- Pt2GeSi (100) [Pmn21], d_slab = 3.6 Å: PBE density of states within about 0.2 eV of the Fermi level 0.467 states/eV per atom
- MoTeSe [C2/m]: r²SCAN+D3(BJ) formation energy -0.52 eV/atom
- WCaPbBaO6 [I-4]: r²SCAN (remark: doubtful: the cell and its end members may not have kept one structure) energy of mixing from Ba2CaWO6 and Pb2CaWO6 in the I4/m structure 2.312 meV/atom
- LaIrGe3 [I4mm], As substituting for Ge (5-fold site), 1 in 15: r²SCAN+SOC (remark: doubtful: it includes the strain energy of another functional's geometry) substitution energy -0.27 eV